- 1T-HfS₂: GW (G₀W₀@LDA) (remark: doubtful: differences from other cells or methods may come from unequal k-meshes, smearings or other settings) calculated lowest direct band-gap energy E_dir 2.824 eV
- hexagonal WSi₂ (P6₂22): HSE06 calculated lowest direct band-gap energy E_dir 1.141 eV